B3LYP-D4/C-PCM predicts that the intermediate in the aqueous oxidation of the Ge-Si bond of GeH(GeH3)2-SiH3 (a cluster model of SiGe) by H2O2 (3 further explicit waters, etchant at 1 mol/L, multistep oxidation; at this point: with the bond whole) has a Ge–Si_LG distance (LG: leaving group) of 2.415 Å.
In experiments on CaCd (Pm-3m), a = 3.83 Å (bcc). DFT-r2SCAN predicts that B2 CaCd has an a-axis lattice constant of 3.818 Å.
r²SCAN+rVV10 gives a free-standing (210) film of 7 cation layers cut from antipolar orthorhombic (Pbca) Hf0.5Zr0.5O2 (indexed on a 10.0 × 5.2 × 5.1 Å cell, Hf and Zr in alternate planes, bare) (remark: this method missed its lab check) a (d_1,2 − d_bulk)/d_bulk for cation planes numbered from the face with higher E_vac of -11.4 %, a (d_2,3 − d_bulk)/d_bulk for cation planes numbered from the face with higher E_vac of 7.3 %, a (d_3,4 − d_bulk)/d_bulk for cation planes numbered from the face with higher E_vac of -1.0 %, a (d_4,5 − d_bulk)/d_bulk for cation planes numbered from the face with higher E_vac of -2.9 %, a (d_5,6 − d_bulk)/d_bulk for cation planes numbered from the face with higher E_vac of 7.4 % and a (d_6,7 − d_bulk)/d_bulk for cation planes numbered from the face with higher E_vac of -17.2 %.
HSE06-D3(BJ) on r²SCAN+rVV10 geometries predicts that a bilayer of H-MoSTe (Te-Mo-S from the bottom) on MoSe2 in AbA AcA stacking (sites lettered from the bottom, anions in capitals, strained to a common lattice) (remark: not checked against measurements) has a potential step (top vacuum minus bottom vacuum) of -1536.1 mV.
DFT-r2SCAN gives cubic SrTiO3 (space group Pm-3m) (cubic perovskite structure, in tension along [111], other stresses relaxed) (remark: in r2SCAN the structure is unstable, or nearly so, even before it's strained; run without spin, though a magnetic state lies lower at the highest stress) a lateral strain ε_lat parallel to [1-10] at 45% axial extension of -5.3 %, a lateral strain ε_lat parallel to [1-10] at 47.5% axial extension of -5.4 %, a lateral strain ε_lat parallel to [1-10] at 50% axial extension of -5.6 %, a lateral strain ε_lat parallel to [1-10] at 52.5% axial extension of -5.8 % and a lateral strain ε_lat parallel to [1-10] at 55% axial extension of -6.0 %.
RPBE at r²SCAN's lattice gives a F substitutional on O next to a C substitutional on Si in alpha-quartz SiO2 (space group P3221) (charge -1, C1 symmetry, local vibrational mode: the 3rd highest of 3, in a phonon gap) (remark: its lab check passed, but had no case like this) a harmonic frequency ω of 882 cm^-1.
r²SCAN+rVV10 predicts that the reaction O-H* + MoOF4 → O-MoF4(OH)* on Cu2O(100) with 5.6 bridging OH/nm² (model of native copper oxide) (1.43 nm² cell) has a H–O separation at the saddle point for the bond that forms of 1.10 Å, a Mo–O separation at the saddle point for the bond that forms of 2.21 Å, a dTS(O–H) of the bond cleaved in the reaction of 1.38 Å and a lower bound on the saddle-point imaginary frequency of 861 cm^-1.
DFT (LDA) predicts that Ti-site-substituted SrTiO3 in the perovskite structure (4 Sn per 8 f.u.) (one quasi-random cell, stress-free, space group P1, pseudocubic axes a ≤ b ≤ c) (remark: not checked against measurements; omits the quantum motion that keeps real SrTiO3 non-polar; includes local shifts around the defects) has a mean Ti polar displacement along the a axis of 0.008 Å, an average polar displacement of Ti along b of 0.041 Å and an average polar displacement of Ti along c of 0.040 Å.
r²SCAN with HSE06 band edges gives interstitial Cu in MgAl2O4 spinel (space group Fd-3m) (remark: a lower state may be missing; such peaks were too low in GaN) a vertical emission energy for radiative electron capture by the +2 state of 3.43 eV.
r²SCAN+rVV10 predicts that a C atom (in C14H17Ru; bonded to 3 H and C) of the adsorbed product of the step Ru(EtCp)2 → C14H17Ru* + H* (Ru(EtCp)2 dissociates at a C-H bond of an ethyl's CH3) on O-precovered Ru(0001) (0.25 ML, hcp sites, 2×2) (coverage 0.99 per nm²) (remark: the product may have lower forms) has a smallest bonded C–H distance of 1.09 Å, a maximum C–H bond length of 1.10 Å, a r(C-C) of 1.52 Å and a vertical distance above the highest heavy atom of the adsorbate-free surface of 2.4 Å.
LAK on r²SCAN geometries predicts that an O atom (bonded to 3 In and 1 Zn; 3.60 Å from the defect) at interstitial H (charge +1; as a hydroxyl; nearest metals In at 2.6 Å, In at 2.7 Å, Zn at 2.9 Å, In at 2.9 Å and In at 3.1 Å) in amorphous In-Ga-Zn oxide (In:Ga:Zn = 3:1:1) (remark: such values missed their lab check; a learned potential made the glass; the sign means little, as η is near 1) has a ¹⁷O quadrupole coupling C_Q (eQV_zz/h) of 0.94 MHz.
HSE06 + transition-state theory with a kT/h prefactor predicts that a Si•(Si₂O) dangling bond near the SiO2/Si0.75Ge0.25(001) interface with the Si0.75Ge0.25 held to the Si in-plane lattice (0.7 Å into the Si0.75Ge0.25 from interface 2, total charge 0, reaction: Si• + H2O → Si-OH + H) (remark: one path at one site in one model; the released atom ends up bonded, not free; an end point may not be fully relaxed; more than one step, with one saddle converged; not checked against measurements) has a log10 kr (s⁻¹, ZPE-corrected, T = 125 °C) of -1.2 and a log10 kr (s⁻¹, ZPE-corrected, T = 400 °C) of 4.8.